Crystal  Symmetry  Case  Functional  Remark  Result
α-cristobalite SiO2(101) with 4.9 single silanols per nm²  -  reaction O-Ru(C5H5)* + H2O → O-Ru(OH)* + CpH (co-reactant's ligand exchange; following O-H* + RuCp2 → O-Ru(C5H5)* + CpH; the grafted Ru is bonded to one O and one OH of the surface), 1.63 nm² cell  ωB97M-V//r2SCAN+rVV10  not checked against measurements  adsorption energy prior to reaction, negative for binding -0.94 eV; overall reaction energy, from separated reactants to separated products 2.38 eV; reaction energy to the adsorbed product state, referenced to the separated reactants, before desorption 0.46 eV; energy of desorption of the gaseous product 1.92 eV
Rh  Fm-3m  -  r²SCAN  not checked against measurements  area-normalised bulk conductance in the ballistic limit ([1-10] direction, 300 K) 2.31 ×10¹⁵ S/m²
Ru interstitial in hydrogenated amorphous silicon carbonitride (a-SiCN:H, 21 at.% H)  -  charge state +3, averaged over the lowest-energy site in each cell  r²SCAN  the glass is a bond-switching model; the guest binds to a flaw of the glass in some cells  electrons lost by Ru according to Bader charge analysis 0.27 e; total magnetic moment 1 μB
gas-phase ion-pair formation e⁻ + Se(NHMe)2 → Se(NHMe)⁻ + NHMe⁺ (rearranged) + e⁻  -  -  CCSD(T)//ωB97X-D3(BJ)  not checked against measurements  thermochemical reaction threshold ΔE(0 K) 6.69 eV
Si–O bond cleavage in Si(OH)3-OGa(OH)2(H2O) (gallium silicate cluster model) by H3PO4 in aqueous solution  -  3 added explicit waters, c(etchant) = 1 mol/L, along the associative path  ωB97M-V/SMD//B3LYP-D4  this method missed its lab check; in ωB97M-V/SMD it lies below a neighboring minimum, so is no barrier from that side; includes the metal's uptake of water; the metal may hold too few waters; forms with a further bridge, which can be much lower, were left out  relative free energy of TS2 at 25 °C (Si-O cleavage, separated reactants taken as zero) 30.4 kJ/mol
Si dangling bond (backed by two Si and one O) near the interface of SiO2 on Si(001) under 1.5% biaxial compression  -  z = 0.8 Å into Si, with z = 0 at interface 2  r²SCAN  one site in one model; the same calculation in HSE06 failed its lab check  Fermi energy relative to the Si VBM at which charge states +1 and 0 are equally stable 0.20 eV
W(100) with one W atom 3.1 Å below the surface replaced by Cu  -  -  BEEF-vdW on rescaled rev-vdW-DF2 geometries  the same calculation in rev-vdW-DF2 missed its lab check on pure metals  formation energy of substitutional Cu on the W site (referenced to the elemental solids) 1.58 eV; segregation energy relative to the equivalent site 4.6 Å below the surface (negative if this site is favored) -0.11 eV
elimination of a neutral Si atom from gaseous Si(NiPr2)⁻ to form NiPr2⁻  -  -  ωB97M-V//ωB97X-D3(BJ)  not checked against measurements; a ground state's spin is unsure; more diffuse functions might bind the anion more  dissociation energy (T = 0 K) 3.19 eV
cleavage of fluorine from surface-bound CH3F, with CH3 and F both staying adsorbed, on NbSi2(10-12) terminated by silicon  -  -  harmonic transition-state theory on RPBE//rev-vdW-DF2  a structure isn't fully relaxed; the reactant is unbound in this method, so this means little  log₁₀ of the forward rate constant kf (s⁻¹) at 200 °C 5.5; log₁₀ of the forward rate constant kf (s⁻¹) at 300 °C 6.9; log₁₀ of the forward rate constant kf (s⁻¹) at 400 °C 7.9
a-Ta2O5 slab with 4.7 surface OH per nm²  -  HfCl4 adsorbed on a full inhibitor layer of butanethiol (bound by BuSH + OH* → C4H9S* + H2O; 3.1 per nm²), 1.27 nm² supercell  transition-state theory on r2SCAN+rVV10  not checked against measurements; one patch of a glass that a learned potential made; the slab has a lower form; with estimated vibrations  molecular desorption activation energy from the local Arrhenius slope at 250 °C 1.54 eV; log10(ν_des / s⁻¹) for desorption of the intact molecule at 250 °C 17.5; base-10 logarithm of the rate constant for desorption of the intact molecule in s⁻¹ at 150 °C -0.9; base-10 logarithm of the rate constant for desorption of the intact molecule in s⁻¹ at 250 °C 2.7; base-10 logarithm of the rate constant for desorption of the intact molecule in s⁻¹ at 350 °C 5.0
amorphous form of InGaZnO4  -  O atom (neighbours Zn at 1.89 Å (which has 4 O), Ga at 1.89 Å (5 O), In at 2.20 Å (6 O), In at 2.49 Å (5 O); 3.98 Å from the defect) at an O vacancy holding one H (charge +1; as H on metal; the missing O was bonded to 3 In and 1 Zn; nearest metals Zn at 2.1 Å, In at 2.1 Å, In at 2.6 Å, In at 2.8 Å and Ga at 3.0 Å)  r2SCAN ΔSCF  not checked against measurements; a learned potential made the glass; the structure isn't a minimum in HSE06; without the cell's charged background, about 0.2 eV higher per unit of positive charge  O 1s XPS binding energy shift vs. the mean over O atoms in the defect-free film -0.17 eV
dissociative attachment process e + HfO(OH)2 → O⁻ + Hf(OH)2 in the gas phase  -  -  CCSD(T)//ωB97X-D3(BJ)  not checked against measurements  thermochemical reaction threshold ΔE(0 K) 5.40 eV